crystal  space group  method  remark  heat of formation [eV per atom]  experiment
AlIn₃N₃Sb  Pmm2, #25  HSE06  -  0.08  -
Si3GeTe4I4  P1  rVV10  doubtful: it relaxed to a cell whose proportions differ from the given one's by over 8%  -0.29  -
In₃AgRh₂  P4/mmm, #123  HSE06  -  -0.42  -
YLaSbO₂  I4mm, #107  SCAN  doubtful: it includes the strain energy of another functional's geometry  -3.00  -
La₂N  P4/mmm, #123  SevenNet-0 (machine-learned potential)  -  -0.89  -
NiV₂Si₂  Immm, #71  optPBE-vdW  -  -0.42  -
V₂ScB₆  P6/mmm, #191  r²SCAN-L  -  -0.77  -
Zn₂HgCdTe₄  Cm, #8  LDA  doubtful: it includes the strain energy of another functional's geometry  -0.26  -
TeO3  R-3c  r²SCAN  doubtful: two programs disagree under PBEsol  -1.01  formation enthalpy = -348 kJ/mol, or -0.902 eV/atom (298 K)
Ca2AgAuO4  C2/m  HSE06  -  -1.55  -
Cs2TaF4  Fmmm  PBEsol  doubtful: it relaxed to a cell whose proportions differ from the given one's by over 8%  -2.10  -
IrAsO4  I41md  MS-B86bl  -  -0.68  -
C₂GeSi₇  R3m, #160  LDA  doubtful: it includes the strain energy of another functional's geometry  0.31  -
Zr₄PN₃  Pm3̄m, #221  LAK  doubtful: it includes the strain energy of another functional's geometry  -1.40  -
PdAu7  Fm-3m  HSE06  -  -0.06  -
CaCdAgIn  F-43m  HSE06  -  -0.30  -
Hg₄SnSe₂Te₃  Cm, #8  r²SCAN  -  -0.17  -
MoTaGe₂Si₂  C2/m, #12  HSE06  -  -0.30  -
Ga₅P₃As₂  C2, #5  PBEsol  -  -0.37  -
K₂SrSiS₃Se  P1, #1  r²SCAN  -  -1.52  -
MgZrCo  Cmcm  PET-OMat-S (machine-learned potential)  -  -0.22  -
GaZn₂LiS₄  I4̄2m, #121  SevenNet-0 (machine-learned potential)  -  -0.92  -
D03 YMg₃  -  PBEsol  -  -0.09  -
Cd₄ZnBeTe₆  Cm, #8  HSE06  -  -0.57  -